tetragonal PdHf2Ge2 (P4/mbm, #127), (100) slab, 13.1 Å slab / r2SCAN meta-GGA / calculated energy band gap 0.00 eV